Simulation summary

- La₂Pd₆B (lanthanum palladium boride) in R3̄m, (0001) facet, 15.4 Å film: r2SCAN+SOC work function 3.8 eV
- Zr₂TaSnSe₈ (zirconium tantalum tin selenide) in Pm, ultrathin sheet, 2 layers: r2SCAN+D3(BJ)-ATM work function 5.4 eV
- NbMo₄SSe₉ in Cm, ultrathin sheet, 2 layers: r2SCAN+D3(BJ) (remark: doubtful) work function 5.6 eV
- RuPdAs (ruthenium palladium arsenide) in F4̄3m, (110) facet, 8.1 Å film: r2SCAN meta-GGA work function 4.7 eV
- Ir-Ni compound Ir₃Ni₇ in C2/m, (110) facet, 10.4 Å film: r2SCAN meta-GGA work function 4.9 eV
- LaRhPdSbAs in P4/nmm, (100) surface, 4.5 Å film: r2SCAN meta-GGA work function 3.8 eV
- Nb₂WS₄Se₂ in Cm, ultrathin sheet, 1 layer: BEEF-vdW (remark: doubtful) work function 6.2 eV
- V₅S₄ (vanadium sulfide) in I4/m, (101) facet, 11.8 Å film: DFT (PBEsol) work function 3.8 eV
- Sr2RuGa3 in P63/mmc, (10-10) surface, 5.0 Å film: DFT (PBEsol) work function 2.4 eV
- Mn-Ir-Co compound MnIr₂Co in I4̄m2, (100) facet, 7.3 Å film: DFT (PBEsol) (remark: doubtful) work function 5.0 eV
- Ni-Au-Sn compound Ni₂AuSn₂ in P3m1, (112̄0) facet, 6.4 Å film: DFT (PBEsol) work function 4.6 eV
- Co2B in I4/mcm, (100) surface, 7.4 Å film: DFT (PBEsol) work function 4.2 eV
- La-Ni-In compound LaNi₂In in R3̄m, (112̄0) facet, 11.1 Å film: DFT (PBEsol) work function 3.7 eV
- BaAuO₂ (barium gold oxide) in P6₃/mmc, (112̄0) facet, 10.5 Å film: r2SCAN+D3(BJ) work function 4.5 eV
- Co3Ag3Cu in R3m, (11-20) surface, 6.7 Å film: r2SCAN meta-GGA work function 4.2 eV
- Zr-Ni-Ga compound ZrNiGa in P6̄2m, (101̄0) facet, 17.7 Å film: DFT (PBEsol) work function 3.9 eV
- LaAg3Zn2 in P63/mmc, (10-10) surface, 11.8 Å film: DFT (PBEsol) work function 4.0 eV
- Zr2AuAl2 in P4/mbm, (100) surface, 16.4 Å film: WC work function 3.4 eV
- W₃MoC₄ (tungsten molybdenum carbide) in P6̄m2, (112̄0) facet, 4.3 Å film: DFT (PBEsol) work function 4.5 eV
- Ta-Nb-W compound Ta₄NbW in P4/mmm, (101) facet, 9.3 Å film: r2SCAN+SOC work function 3.9 eV
- CuZnAs (copper zinc arsenide) in F4̄3m, (110) facet, 8.1 Å film: HSE06 hybrid DFT (remark: doubtful: this k-mesh is coarse for a metal) work function 4.6 eV
- ScZrRuFe in F-43m, (110) surface, 6.7 Å film: r2SCAN meta-GGA work function 4.3 eV
- Cu₂HgGeS₂Se₂(110) surface in Fmm2, 8.4 Å film: DFT (PBEsol) work function 5.5 eV
- W-Ru-Ir compound W₃RuIr₂ in P4/mmm, (101) facet, 8.0 Å film: HSE06 hybrid DFT work function 4.6 eV
- Mo₃InS₃ (molybdenum indium sulfide) in P6₃/m, (0001) facet, 11.1 Å film: r2SCAN meta-GGA (remark: doubtful: the cells may differ in a second way, such as a distortion that only some of them made, so their differences needn't come from the stated change) work function 4.6 eV
- Hf₂TaGe₆ (hafnium tantalum germanide) in C222, (001) facet, 13.8 Å film: r2SCAN meta-GGA work function 3.8 eV
- bcc iron(110) surface, 5.9 Å film: r2SCAN meta-GGA work function 4.9 eV; vs experiment: work function = 5.05 eV (bcc, single crystal, (110) face)
- Au₅Sn₂Sb₂ (gold tin antimonide) in C2/m, (010) facet, 8.9 Å film: N12 (remark: doubtful: the cells may differ in a second way, such as a distortion that only some of them made, so their differences needn't come from the stated change) work function 4.2 eV
- Au-In-Sn compound Au₃In₂Sn, (010)-cut slab, about 8 Å thick (on the ordered crystal's own axes), with Bi for the outermost In: MS-PBEl work function 4.0 eV
- BaFe₂H₆ (barium iron hydride) in P6/mmm, (101̄1) facet, 9.2 Å film: HISS (remark: doubtful: this k-mesh is coarse for a metal) work function 3.4 eV
- Hf₃Pt₂PdZnIn₂(010) surface in Amm2, 12.9 Å film: DFT (PBEsol) work function 4.3 eV
- Mg3Zn2In, (110) film, about 9 Å thick (on the ordered crystal's own axes): HSE06 hybrid DFT work function 3.8 eV